Simulation summary

| Formula | Symmetry | System | Functional | Remark | Result |
|---|---|---|---|---|---|
| N substituting for O near the a-HfO2/a-In3GaZn2O8 interface | - | 6.4 Å from interface 1 in a-In3GaZn2O8, coordinated by 1 Ga, 2 In and 1 Zn | HSE06 | one site in one model; this method missed its lab check | isotropic 14N hyperfine parameter at the most spin-polarized atom in charge state 0 24.8 MHz |
| the reaction SiH3Cl* → SiH3* + Cl* on Co/Si-terminated CoSi(100) precovered with 1.9 (EtCp) per nm² | - | 1.56 nm² cell | rev-vdW-DF2 | this method missed its lab check on clean surfaces' barriers; it may split as it lands | activation barrier relative to the adsorbed reactant 0.36 eV |
| alpha-cristobalite SiO2 (101) surface carrying 4.9 × 10¹⁴ single silanols/cm² | - | band of the bend of OH bonded to Si (the higher in wavenumber of 2 such; one mode per cell) at the reacting site after the step Mg-O-H* + Hf(NMe2)4 → Mg-O-Hf(NMe2)3* + HNMe2 (earlier: MgCp2 binds at O-H and loses Cp as CpH, then H2O replaces the grafted group's Cp with OH, releasing CpH), slab model with a cell area of 1.6 nm² | rev-vdW-DF2 | not checked against measurements; the product may have lower forms | surface-normal component of the infrared intensity per cell 21 km/mol |
| Cl at an interstitial site in amorphous In-Zn oxide (In:Zn = 1:1 at. ratio) | - | - | HSE06 | a learned potential made the glass; not checked against measurements; a lower hop is often missed; one hop doesn't show how mobile it is | std. dev. over sites of the minimum single-hop Cl migration energy, charge state -1 0.69 eV |
| 3C-SiC | F-43m | B on C's site next to N on C's site, 3C polytype, charge +1, spin 1/2, about Cs symmetry, nucleus: Si with 2 C at 1.87 Å, 1 B at 1.91 Å and 1 N at 1.92 Å, 1.91 Å from the atom with the most spin | DD-PBE0 on HSE06 geometries | the isotropic part lacks core polarization | ²⁹Si isotropic hyperfine coupling constant 21.8 MHz; anisotropic ²⁹Si hyperfine constant b (A∥ = a + 2b) 0.36 MHz |
| alpha-Al2O3 | R-3c | Y on Al's site next to a vacancy of O, charge -1, spin 1/2, about C1 symmetry, nucleus: Al with 5 O at 1.82 to 2.05 Å, 2.7 Å from the atom with the most spin | HSE06 | - | ²⁷Al CQ -10.6 MHz; EFG asymmetry parameter η 0.21; Voronoi spin population of the atom 0.222 electrons; spin-up minus spin-down s occupation in the atom's PAW sphere 0.049 electrons; Np↑ − Np↓ in the atom's PAW sphere 0.053 electrons; d-orbital spin population in the atom's PAW sphere 0.015 electrons |
| W substituting for Ni at the Σ5 (310)[001] symmetric tilt grain boundary in CsCl-type NiAl | - | one solute atom per 0.78 nm² | r2SCAN | not checked against measurements; the host has moments that may be an artifact | energy to transfer the solute from a substitutional site in bulk NiAl to the free-surface site where cleavage leaves it 0.14 eV |
| P42/nmc-phase ZrO2 whose cation sites are 3.12% Zn and whose O sites are 1.56% vacant, the vacancies compensating the dopant | - | polar-phase (111) in-plane lattice, ε∥ = -2%, this phase in its lowest-energy epitaxial orientation, single quasirandom Zr31ZnO63 supercell | r2SCAN | the same calculation in r2SCAN+rVV10 missed its lab check | relative energy (polar Pca2_1 film = 0) -1.3 meV per formula unit |
| breaking of the germanium–germanium bond in GeH(GeH3)2-GeH3 (a molecular model of germanium) by the HF2⁻ anion with the NH4⁺ cation in water | - | 3 additional explicit water molecules, 1 M preassociated etchant, direct pathway without adduct formation | LC-ωPBE-D3(BJ)/SMD//B3LYP-D4 | this method missed its lab check; no saddle was found, so a constrained structure stands in for it | free energy of activation for step 1 (Ge-Ge bond rupture with Ge-F bond formation) relative to the separate reactants at 25 °C 174.5 kJ mol⁻¹ |
| Si–N bond cleavage in Si(CH3)(OH)2-NHSiH3 (a cluster model of SiCN) by H2F3⁻ in aqueous solution | - | 3 additional explicit water molecules, 1 M etchant, associative mechanism | PBE0-D3(BJ)/SMD//B3LYP-D4 | this method missed its lab check | ΔG(separated reactants → reactant complex) at 25 °C 11.8 kJ mol⁻¹; G(TS1) − G(separated reactants) for Si–F formation at 25 °C 61.3 kJ mol⁻¹; free energy of the adduct intermediate relative to the isolated reactants at 25 °C 10.3 kJ mol⁻¹; Gibbs energy ΔG of the post-reactive complex relative to the reactants at infinite separation (25 °C) -31.8 kJ mol⁻¹ |
| Ir(acac)3 adsorbate on the (111) face of Ir bearing an adlayer of 23.0 boron atoms per square nanometer | - | 1.61 nm² cell, acac: acetylacetonate | optB88-vdW//rev-vdW-DF2 | the same calculation in rev-vdW-DF2 missed its lab check on clean surfaces; the layer has a lower arrangement that the search missed; the search may have missed a lower arrangement of the layer | energy of adsorption (negative = exothermic) -2.14 eV |
| free-standing (101) slab of tetragonal (P42/nmc) Hf0.5Zr0.5O2 with 6 cation layers | - | indexed on a 3.6 × 3.6 × 5.2 Å cell, Hf and Zr in alternate planes, bare, doped with 1 Y for Hf and 1 interstitial H per 45 Å² cell, dopants in the outermost cation layer | one-shot HSE06 on r²SCAN+rVV10 orbitals and geometries | not checked against measurements; the k-mesh can miss a band edge | dopant-side surface ionization potential 6.55 eV; IP (far surface) 7.89 eV; electron affinity χ on the dopant side 0.93 eV; electron affinity (E_vac − EC), far face 2.28 eV; theoretical VBM–CBM gap (counting any surface states) 5.6 eV |
| In-Ga-Zn oxide (amorphous, 1:4:1 metal atomic ratio) | - | In atom (bonded to 5 O; 3.76 Å from the defect) at interstitial H (charge -1; as H on metal; nearest metals Ga at 1.7 Å, Ga at 1.8 Å, Ga at 2.7 Å, Ga at 2.9 Å and Zn at 3.2 Å) | LAK on r²SCAN geometries | such values missed their lab check, which had only other elements; a learned potential made the glass; usually not the lowest form at this charge | ¹¹⁵In NQCC (C_Q) -287 MHz |
| ferroelectric o-phase (Pca21) Hf0.5Zr0.5O2 (001) layer between two grounded O-terminated IrO2 (100) contacts | - | 8 cation planes thick, ordered alloy, rutile IrO2 strained to fit the film, abrupt single-domain model, polarization counted from cubic fluorite, with 1/2 O added for each outermost cation at its top interface, polarized toward the top interface | TASK on r²SCAN+rVV10 geometries | not checked against measurements; an electrode reconstructed | out-of-plane internal field E_int in the film (positive if parallel to the polarization) 4.4 MV/cm |
| CH2CC(ads) → CHCC(ads) + H(ads) on Ti5Si3(0001) with mixed Si/Ti termination | - | - | r²SCAN+rVV10//rev-vdW-DF2 | the same calculation in rev-vdW-DF2 missed its lab check; run without spin, with rev-vdW-DF2's change with spin added; the program warned about an electronic state | activation barrier relative to the adsorbed reactant 0.99 eV |
| zinc-blende ZnS | F-43m | Ni_Zn, using elemental reference phases for the atomic chemical potentials | r²SCAN with HSE06 band edges | not checked against measurements | defect formation enthalpy with the Fermi energy at midgap 1.42 eV; favored charge state for the Fermi level at the gap center 0.00 e |